Calculated properties

Within DFT (PBE), strontium aluminum germanide (SrAlGe) [P-6m2] is found to have a magnetization M of 0.00 μB per atom.